Compound & Symmetry & System & Theory & Remark & Result \\
\hline
Bi2 Fe1 Ga1 O6 & R3, #146 & - & r2SCAN meta-GGA & with spin-orbit coupling & signed distance to the hull of all other phases (positive above) 51 meV per atom \\
K1 O7 V3 & Pmmn, #59 & - & r²SCAN+U & - & maximum magnetic moment on an individual atom 0.66 Bohr magnetons; magnetic polarization J 0.00 T; energy change from FM to the most stable non-FM ordering -9.2 meV per magnetic atom \\
Ca2 Sb2 Sr1 & P-3m1, #164 & - & HSE06 hybrid DFT & - & computed minimum direct energy gap 2.42 eV \\
P$_2$Br$_4$ (diphosphorus tetrabromide) & P-1, #2 & (012) surface & r²SCAN+D4 & - & surface formation energy 0.1 J m⁻² \\
Co5 Mn1 Zn4 & P4/mmm, #123 & - & r2SCAN meta-GGA & - & G-modulus 76 GPa; Young's modulus 193 GPa \\
CuZnMo2O8 & P1 & - & r²SCAN+U & - & cell volume per atom 14 Å3/atom \\
rhombohedral Cr2S3 & R-3 & - & r2SCAN meta-GGA & the magnetic order is undecided & magnetization M 0.0 Bohr magnetons per atom \\
Bi1 K1 Mg1 & P4/nmm, #129 & compare: elements & RPBE & - & RPBE equilibrium volume 36.34 Å3/atom; formation energy computed using the RPBE functional -0.478 eV atom⁻¹ \\
Tb2BC & C2/m & - & r2SCAN meta-GGA & - & calculated density 7.32 g/cm3; density of states at the Fermi level 0.40 per eV per atom \\
Al1 O2 Tl1 & Fd-3m, #227 & - & HSE06 hybrid DFT & - & computed minimum direct energy gap 3.71 eV \\
TiFe5 & P-3m1 & - & r2SCAN meta-GGA & - & heat of formation -0.1 eV atom⁻¹ \\
Co-åkermanite (Ca$_2$CoSi$_2$O$_7$) & - & - & r²SCAN+U & - & calculated density 3.33 g/cm3; signed distance to the hull of all other phases (positive above) 15 meV per atom \\
La1 Pt1 Si2 & Cmcm, #63 & (111) surface & r2SCAN meta-GGA & - & electron work function 4.0 eV \\
Ga2 O6 Sr3 & I4/mmm, #139 & (110) surface & r2SCAN meta-GGA & - & surface formation energy 1.1 J m⁻² \\
BaPd2In & Pnma & - & r2SCAN meta-GGA & - & heat of formation -0.7 eV atom⁻¹ \\
C1 Te1 Y2 & R-3m, #166 & - & r2SCAN meta-GGA & - & calculated density 5.88 g/cm3; signed distance to the hull of all other phases (positive above) 6 meV per atom; cohesive energy per atom 5.62 eV atom⁻¹; density of states at the Fermi level 0.08 per eV per atom \\